Calculated properties

HISS gives the (001) surface of Bi2O2Se (space group C2/c) (5.7 Å film) a calculated bandgap energy of 3.2 eV.

HSE06 gives a (010) film of La3Pd3Ge (about 9 Å thick (on the ordered crystal's own axes), with Y for the outermost La) a calculated bandgap energy of 0.0 eV.

LDA predicts that the (11-20) surface of Cd4ZnSTe4 (space group R3m) (4.4 Å film) has a calculated bandgap energy of 2.2 eV.

r²SCAN+D3(BJ) gives an isolated sheet of triclinic Be2H3BO5 (space group #1) (2 layers) a calculated bandgap energy of 0.0 eV.

r²SCAN gives tetragonal Ba4PBiO(100) (space group #107) (10.2 Å film) a calculated bandgap energy of 0.6 eV.

HISS+SOC gives the (001) surface of Bi3GaO6 (space group P21/c) (4.1 Å film) (remark: doubtful: the cell's symmetry or starting geometry may have kept it from a lower structure) a calculated bandgap energy of 2.7 eV.

r²SCAN gives CsCl-type RuHf a calculated bandgap energy of 0.0 eV.

PBEsol predicts that the (100) face of tetragonal LaPdAuSn2 intermetallic (space group #129) (6.9 Å film) has a calculated bandgap energy of 0.0 eV.